Sc2Se3 in R-3m, sheet, 1 layer
functional: rVV10
E$_{vac}$ − E$_{VBM}$: 6.37 eV

NbS$_{2}$F$_{2}$ in #2, sheet, thickness 1 layer
functional: DFT (LDA)
E$_{vac}$ − E$_{VBM}$: 5.70 eV

Ca$_{4}$FeO$_{5}$ in #87, (001) face, 9.4 Å thick film
functional: TASK
E$_{vac}$ − E$_{VBM}$: 0.57 eV

InGa$_{3}$AsSb$_{3}$ in #160, (11$\bar{2}$0) face, 8.6 Å thick film
functional: DFT (LDA)
E$_{vac}$ − E$_{VBM}$: 4.77 eV

BaSn$_{2}$O$_{3}$ in #74, (001) face, 5.1 Å thick film
functional: HSE12
E$_{vac}$ − E$_{VBM}$: 4.88 eV

K$_{2}$NaI$_{3}$ in #71, (100) face, 7.2 Å thick film
functional: DFT (r2SCAN)
E$_{vac}$ − E$_{VBM}$: 5.44 eV

ScBiS$_{3}$ in #11, (100) face, 12.2 Å thick film
functional: hybrid DFT (HSE06)
E$_{vac}$ − E$_{VBM}$: 7.27 eV

Li4OBr2 in I4/mmm, (100) surface, 3.9 Å film
functional: WC
E$_{vac}$ − E$_{VBM}$: 5.69 eV

Sc$_{4}$GeO$_{8}$ in #12, (100) face, 10.1 Å thick film
functional: DFT (PBEsol)
E$_{vac}$ − E$_{VBM}$: 8.28 eV

fergusonite LuNbO$_{4}$, (010) face, 16.2 Å thick film
functional: HISS+SOC
E$_{vac}$ − E$_{VBM}$: 8.93 eV

Pb2SnSSe2 in Imm2, (010) surface, 12.0 Å film
functional: hybrid DFT (HSE06)
E$_{vac}$ − E$_{VBM}$: 4.66 eV

In$_{2}$GeS in #122, (110) face, 8.5 Å thick film
functional: DFT (LDA)
E$_{vac}$ − E$_{VBM}$: 4.96 eV

CdHg3Te4 in R3m, (11-20) surface, 11.5 Å film
functional: hybrid DFT (HSE06)
E$_{vac}$ − E$_{VBM}$: 5.38 eV

Ge$_{2}$SeTe, sheet
functional: DFT (LDA)
remark: doubtful
E$_{vac}$ − E$_{VBM}$: 4.37 eV

MnPt$_{2}$Se$_{6}$, sheet
functional: r2SCAN+rVV10
E$_{vac}$ − E$_{VBM}$: 5.72 eV

BiNO$_{4}$ in #39, sheet, thickness 1 layer
functional: r2SCAN+D3(BJ)-ATM
E$_{vac}$ − E$_{VBM}$: 8.58 eV